(001)-oriented O3TaZn surface [P-1, No. 2], O-terminated, with TaO beneath by r2SCAN -> surface formation energy 0.83 J/m²
(101)-oriented GaHfRh4Zn2 surface [P4/mmm, No. 123], terminated by a half-occupied layer of Zn, with Rh beneath by r2SCAN -> surface formation energy 2.30 J/m²
Ti2Sn [P63/mmc], (10-10) surface, ending in half a plane of Ti over TiSn by r2SCAN -> surface formation energy 1.75 J/m²
(110)-oriented Ba2O5Sc2 surface [C2/c, No. 15], terminated by a half-occupied layer of O, with O and Ba beneath by r2SCAN -> surface formation energy 0.73 J/m²
(10-12)-oriented CoO6TiW surface [P-31c, No. 163], terminated by 2 O, with 2 O and TiW beneath by r2SCAN+U -> surface formation energy 0.67 J/m²
Cs2MnSnTe4 [Fddd], (001) surface, ending in Cs over 2 Te by r2SCAN+rVV10 -> surface formation energy 0.18 J/m²
C3H12Li2N6O7S [C2/c], (001) surface, ending in half a plane of H over half a plane of H, HON, H, N, Li, H2O, C3O3N2S, H2O, Li, N, H, HON and 2 H by r2SCAN+rVV10 -> surface formation energy 0.27 J/m²
CaFePN [P4/nmm], (001) surface, ending in CaN over P by r2SCAN -> surface formation energy 0.87 J/m²